Calculated properties

RPBE+D4 gives copper at the coincidence interface joining Ir(111) to a graphene bilayer (one solute atom per 0.83 nm², matched at 13:16 surface cells, rotated by 13.9°, graphene strained by -0.5% and -0.5%) (remark: not checked against measurements; an idealized interface, with no sites tried inside the graphene) a segregation energy from a substitutional site in bulk Ir (negative if bound) (most stable site) of -0.48 eV.
r2SCAN gives Zn at the Σ3 (112)[1-10] symmetric tilt grain boundary in fcc Ir (substituting for Ir 0.5 Å from the boundary plane, one solute atom per 0.72 nm²) (remark: this method missed its lab check) a segregation energy from a substitutional site in bulk Ir (negative if bound) of -0.10 eV.